Computed values

VTi2Sr3N6 (P21/m) / GGA-PBEsol / density 4.90 g/cm³ / energy above competing phases 56 meV/atom / states at Fermi level 0.16 per eV per atom
(10-10)-oriented Nb2AlN3 surface (P63/mmc) / r2SCAN meta-GGA / work function 3.70 eV